potassium zinc arsenide K2Zn5As4 (space group Cmcm); r²SCAN shifted to the HSE06 gap; refractive index at 589 nm (along a): 4.29; refractive index at 589 nm (along b): 4.27; refractive index at 589 nm (along c): 4.08
Ba3Zn2In3 (space group Cmcm); DFT (r2SCAN); permittivity at 633 nm (ε1): 2.5; permittivity at 633 nm (ε2): 18
yttrium telluride Y4Te3 (space group I-43d); r²SCAN+rVV10; field gradient Vzz (Y): 0.59 ×10²¹ V/m²; field gradient's asymmetry (Y): 0.00; field gradient Vzz (Te): 8.27 ×10²¹ V/m²; field gradient's asymmetry (Te): 0.00
Ca-Ni-Cu compound CaNi2Cu4 (space group I4/mmm); DFT (r2SCAN); interband ε2 (0.5 eV): 76; interband ε2 (0.75 eV): 52; interband ε2 (1 eV): 42; interband ε2 (1.25 eV): 32; interband ε2 (1.5 eV): 26; interband ε2 (2 eV): 18
CsBi(SO4)2 (space group R-3); r²SCAN shifted to the HSE06 gap + SOC; refractive index at long wavelengths: 1.73; electronic permittivity: 2.98; refractive index at 589 nm: 1.76; birefringence at long wavelengths: 0.013; birefringence at 589 nm: 0.015; Abbe number: 30
potassium neptunium plutonium selenide K3NpPu3Se8 (space group R-3m); r²SCAN+rVV10; energy above hull: 11 meV/atom; cohesive energy: 4.48 eV/atom; density: 5.99 g/cm³
calcium bismuth iodide Ca3BiI3 (space group Pm-3m); hybrid DFT (HSE06); calculated least direct gap: 1.99 eV; calculated band gap with spin-orbit coupling: 1.47 eV; calculated least direct gap with spin-orbit coupling: 1.47 eV
CaPtZnGa2 (space group Imm2); DFT (r2SCAN); quadrupole coupling size (Zn): 7.84 MHz; highest NQR line (Zn): 2.29 MHz
strontium platinum aluminum oxide Sr2PtAlO6 (space group R-3m); DFT (r2SCAN); formation energy: -2.30 eV/atom
chromium vanadium oxide CrVO3 (space group P1); r²SCAN+U; formation energy: -2.44 eV/atom
Ni2Te3 (space group R-3c); DFT (r2SCAN); reflectance (450 nm): 55 %; reflectance (550 nm): 61 %; reflectance (633 nm): 67 %; reflectance (650 nm): 67 %
yttrium zinc indium telluride YZnInTe3 (space group Cmcm); r²SCAN+rVV10; field gradient Vzz (In): -2.21 ×10²¹ V/m²; field gradient's asymmetry (In): 0.00; quadrupole coupling size (In): 41.3 MHz; highest NQR line (In): 6.89 MHz
technetium(IV) chloride (space group Pbca); r²SCAN+rVV10; hole mass (along c): 28 m_e; hole mass (along b): 35 m_e
Tb2Al (space group Pnma); DFT (r2SCAN); interband ε2 (0.5 eV): 51; interband ε2 (0.75 eV): 41; interband ε2 (1 eV): 35; interband ε2 (1.25 eV): 32; interband ε2 (1.5 eV): 25; interband ε2 (2 eV): 19
KNaTeO3·3H2O (space group P31c); r²SCAN shifted to the HSE06 gap; refractive index at 589 nm (across c): 1.70; refractive index at 589 nm (along c): 1.62
ordered LaSb0.25P0.75 (space group Pmmm); r²SCAN+rVV10; nearest neighbours (La–P): 2.98 Å; nearest neighbours (La–Sb): 3.10 Å